DFT (LDA) run on modified spinel Zn2SiO4 (remark: doubtful: it includes the strain energy of another functional's geometry) finished: formation energy = -2.29 eV/atom [experimental value: Zn2SiO4 (willemite, R-3): formation enthalpy = -391.9 kcal/mol (298 K)]